[BLYP] HfZrNb2Sn2 in I4mm, (100) surface, 6.0 Å film (remark: doubtful: it includes the strain energy of another functional's geometry): surface energy = 1.43 J m-2
[DFT (PBEsol)] ordered AlP0.4As0.6 in C2, monoclinic, (1 0 0) facet, film thickness 17.7 Å: conduction band minimum below the vacuum level = 4.38 eV